{"compound": "LaBC3", "space_group": "No. 55", "method": "DFT-PBE", "mean atomic volume [Å3/atom]": 11.3}